Cs2Al2Si3O10 [Fdd2] was studied in r²SCAN (remark: signs depend on the cell's orientation), where its lattice contribution to the linear electro-optic coefficient r33 equals 0.80 pm/V, its lattice contribution to the linear electro-optic coefficient r23 equals -0.60 pm/V, its lattice contribution to the linear electro-optic coefficient r13 equals 0.52 pm/V, its lattice contribution to the linear electro-optic coefficient r42 equals 0.24 pm/V and its lattice contribution to the linear electro-optic coefficient r51 equals -0.08 pm/V.
CuAu-ordered CuAlS₂ was studied in r²SCAN (remark: signs depend on the cell's orientation), where its lattice contribution to the linear electro-optic coefficient r13 equals 0.11 pm/V and its lattice contribution to the linear electro-optic coefficient r51 equals 0.60 pm/V.
Within r²SCAN, MgTa2O6 [P321] (remark: signs depend on the cell's orientation) is found to have a lattice contribution to the linear electro-optic coefficient r41 of 0.81 pm/V and a lattice contribution to the linear electro-optic coefficient r11 of 0.72 pm/V.
CsAlSiO₄ [Pna2₁] was studied in r²SCAN (remark: signs depend on the cell's orientation), where its lattice contribution to the linear electro-optic coefficient r42 equals 0.22 pm/V, its lattice contribution to the linear electro-optic coefficient r23 equals 0.20 pm/V, its lattice contribution to the linear electro-optic coefficient r51 equals -0.39 pm/V, its lattice contribution to the linear electro-optic coefficient r33 equals -0.22 pm/V and its lattice contribution to the linear electro-optic coefficient r13 equals -0.22 pm/V.